DFT results

## SbTe3 [C2/m]
r2SCAN+rVV10 results
total magnetic moment per atom: 0.00 μ_B/atom

## MoO4Pb [P-1]
r2SCAN results
formation enthalpy: -1.91 eV per atom
observed: MoO4Pb (wulfenite, I41/a): formation enthalpy = -1051.9 kJ/mol (298.15 K)

## GeO6SnZr [Pca21]
r2SCAN+U+rVV10 results
mean atomic volume: 10.9 Å³ per atom

## AgCoGe2Sn [P21]
r2SCAN results
formation enthalpy: 0.06 eV per atom

## Cd2O7Se2 (20-1) surface [Cm]
r2SCAN results
E_surf: 0.35 J/m2

## CoF7NiSc [P21/c]
r2SCAN+U results
mass per unit volume: 4.02 g/cm3
energy relative to competing phases: 20 meV per atom

## N2TiV [R-3m]
r2SCAN results
mass per unit volume: 5.68 g/cm3
energy relative to competing phases: 27 meV per atom
energy of cohesion: 6.36 eV per atom
N(EF): 0.12 per eV per atom

## NTi3Zn2 [P4132], double counting: fixed, bands: pbesol, kelvin: 600
PBEsol+DMFT at 600 K with a fixed double counting, paramagnetic results
DMFT bandgap Eg in the PM phase: 0.0 eV
DMFT quasiparticle mass enhancement m*/mb: 1.30
electronic specific heat coefficient γ per formula unit from dynamical mean-field theory: 20.0 mJ/(mol K²)
maximum persistent local moment μ_loc (one Cartesian component, paramagnetic DMFT): 0.30 μB
maximum instantaneous local moment along a single axis (DMFT): 1.64 μB

## ordered Hf0.5Ti0.5Fe2 [F-43m]
r2SCAN results
mean atomic volume: 13.9 Å³ per atom

## chalcopyrite InLiSe2
the Wannier-Mott model (on r2SCAN's masses and permittivity) results
remark: by the Wannier-Mott model
theoretical Eb of the optical-gap exciton: 0.08 eV

## BeSi2O5 [C2/m]
HSE06 results
theoretical Eg: 7.40 eV

## RuCu [P-3m1]
r2SCAN results
mass per unit volume: 10.75 g/cm3
energy relative to competing phases: 37 meV per atom
energy of cohesion: 5.06 eV per atom
N(EF): 0.54 per eV per atom